First-principles data

Task: estimate the HSE06 with r²SCAN's spin-orbit shift result for MoTeS/MgPSe3 bilayer.
Answer: computed energy gap of MgPSe3 3.04 eV and computed energy gap of MoTeS 1.49 eV

Q: What does HSE06 with r²SCAN's spin-orbit shift give for MoS2/WSSe bilayer?
A: The computed energy gap of WSSe is 1.90 eV and the computed energy gap of MoS2 is 2.07 eV.

Task: estimate the HSE06 with r²SCAN's spin-orbit shift result for GaSe/InSe bilayer.
Answer: computed energy gap of InSe 2.39 eV and computed energy gap of GaSe 2.98 eV

Q: What does HSE06 with r²SCAN's spin-orbit shift give for In2Se3-tet/MoS2 bilayer?
A: The computed energy gap of MoS2 is 2.07 eV and the computed energy gap of In2Se3-tet is 1.50 eV.

Task: estimate the HSE06 with r²SCAN's spin-orbit shift result for MoTeS/PtTeS bilayer.
Answer: computed energy gap of PtTeS 1.23 eV and computed energy gap of MoTeS 1.49 eV

Q: What does HSE06 with r²SCAN's spin-orbit shift give for BN/BiTeCl bilayer?
A: The computed energy gap of BiTeCl is 1.54 eV and the computed energy gap of BN is 5.65 eV.

Q: What does HSE06 with r²SCAN's spin-orbit shift give for CdCl2 on WSSe?
A: The computed energy gap of WSSe is 1.90 eV and the computed energy gap of CdCl2 is 5.39 eV.

Task: estimate the HSE06 with r²SCAN's spin-orbit shift result for Mo0.5W0.5Se2/WTe2 bilayer.
Answer: computed energy gap of WTe2 1.14 eV and computed energy gap of Mo0.5W0.5Se2 1.76 eV